Calculated properties

Formula & Space group & System & Functional & Remark & Result \\
\hline
CaCs2Se2 & C2/c & V_Cs[0] center, 30-atom cell, μi = μi(pure element) & r2SCAN & doubtful: it includes the strain energy of another functional's geometry & formation energy 3.3 eV \\
Ba2CN2Br2 & C2/m & (0 1 0) face, 4.6 Å thick film & HSEsol & doubtful: it includes the strain energy of another functional's geometry & surface energy 0.3 J/m2 \\
Pd3V2 & Cmcm & (1 1 0) face, 8.9 Å thick film & MS-B86bl & - & calculated band gap 0.0 eV \\
Ga2Cu3NiHf2 & P3m1 & V_Ga[0] center (next to 6 Cu), 32-site supercell & r2SCAN & - & mean outward shift of the defect site's first shell of neighbours -0.090 Å; largest shift of a host atom 0.106 Å \\
Pt2V3Ta3 & R32 & - & PBEsol+DMFT & - & largest lasting moment of a d shell in the paramagnet 0.451 μB; largest instantaneous moment of a d shell 1.914 μB; mass enhancement of the quasiparticles 1.312 \\
Ga2AgS3I & Cm & N_S center (next to 2 Ag and 2 Ga), substitution level 1/15 & r2SCAN & - & net spin moment of the cell 1 μB; largest spin moment on one atom 0.354 μB \\
Sn4AgPt3Sr2 & P-4m2 & Ni_Pt center (4-fold site), substitution level 1/12 & PBEsol & - & substitution energy 1.0 eV \\
IrLaMgSi2 & I-4m2 & (1 0 0) face, 6.2 Å thick film & r2SCAN & - & density of states within about 0.2 eV of the Fermi level 0.542 states/eV per atom \\
RhRuCa2O6 & C2/m & - & PBEsol & - & longitudinal speed of sound in a polycrystal 7.005 km/s; transverse speed of sound in a polycrystal 3.783 km/s; elastic Debye temperature 567.1 K \\
In6AsSb5 & C2 & neutral Sb vacancy (site 3 of 5), 36-atom cell, from the pure elements & N12 & doubtful: it includes the strain energy of another functional's geometry & formation energy 2.2 eV \\
Ga3SeS2 & - & Cd_Ga center (site 4 of 6) in a sheet, substitution level 1/18 & HSE06 & doubtful & electron affinity 5.4 eV \\
Al2CuIr & Fm-3m & Ir_Cu[0] center, 32-atom cell, μi = μi(pure element) & HSE06 & doubtful: it includes the strain energy of another functional's geometry & formation energy -2.1 eV \\
Mg3AuZn8 & Cm & - & r²SCAN+SOC & - & density of states within about 0.4 eV of the Fermi level 0.221 states/eV per atom \\
inverse spinel NiFe2O4 & Imma & neutral O vacancy (next to 2 Fe and 2 Ni), 28-atom cell, from the pure elements & HSE06 & doubtful: it includes the strain energy of another functional's geometry & formation energy 3.5 eV \\
Sc2H2ClBr3 & P3m1 & Se substituting for Br (site 3 of 3), 1 in 12 & DSH & doubtful: the cells may be in different spin or electronic states, so their differences needn't come from the stated change & calculated widest gap near the Fermi level 3.612 eV; calculated gap between filled and empty levels 0.000 eV; net spin moment of the cell 0.500 μB; largest spin moment on one atom 0.265 μB \\
CoFe3La2As2N2 & Cm & - & PBEsol & - & mean distance from Co to its nearest neighbour 1.787 Å; mean distance from Fe to its nearest neighbour 1.757 Å \\
HfSn2GeO8 & Immm & - & PBEsol & - & calculated smallest direct gap 1.432 eV \\
ordered TiPtGe0.4Si0.6 & Imm2 & V_Ti[0] center (site 1 of 3), 30-atom cell, μi = μi(pure element) & r²SCAN+rVV10+SOC & doubtful: it includes the strain energy of another functional's geometry & formation energy 4.7 eV \\
NiBa2O4 & I4/mmm & (0 0 1) face, 12.9 Å thick film & HISS & - & work function 4.4 eV \\
Nb3Au2 & I4/mmm & Mo substituting for Au, 1 in 10 & optB88-vdW & - & density of states within about 0.4 eV of the Fermi level 0.759 states/eV per atom \\
Ga2Al5SiP2Sb6 & Cm & close pair & r²SCAN+D3(BJ) & doubtful: it includes the strain energy of another functional's geometry & interaction energy of the pair (negative for attraction) -0.371 eV \\
TaCo8 & I4/mmm & (101) surface, 9.6 Å film & PBEsol & - & density of states within about 0.2 eV of the Fermi level 1.235 states/eV per atom; spin polarisation near the Fermi level -58.48 %; largest spin moment on one atom 1.695 μB \\
BiInAg & F-43m & (1 1 0) face, 12.0 Å thick film & PBEsol+D3(BJ) & - & calculated band gap 0.0 eV \\
PdLaMg & P-62m & Mg_La[0] center, 27-atom cell, μi = μi(pure element) & r2SCAN & - & formation energy 0.9 eV \\